Simulation summary

## amorphous Ta2O5, reaction Ta-O + H2S → Ta-SH + H-O of one molecule with one Ta-O bond, at one 1.94 Å bond picked for a low product, with the attacked Ta bonded to 6 O, and the leaving O to 2 Ta at an angle of 133° to the bond, with the molecule beside it, before it reacts
r2SCAN+rVV10 results
remark: a learned potential made the glass; other bonds change too
Ta···O separation of the attacked centre and the leaving atom: 1.95 angstrom
Ta–S distance (attacked atom to the molecule's S): 3.63 angstrom
interatomic distance between the reacting molecule's S and the migrating H: 1.35 angstrom
O(leaving)–H(transferred) distance: 3.82 angstrom